Computed values

We ran B2GP-PLYP-D3(BJ)//ωB97X-D3(BJ) on the gas-phase dissociative electron attachment e⁻ + RuCp(SiH3)(CO) → RuCp(CO)⁻ + SiH3 (remark: not checked against measurements) and found that its thermodynamic energy threshold E_thr at 0 K is 2.44 eV. When the process e⁻ + Ir(OH) → Ir⁻ + OH (DEA, gas phase) is calculated with CCSD(T)//ωB97X-D3(BJ) (remark: not checked against measurements), the thermodynamic energy threshold E_thr at 0 K is 1.70 eV.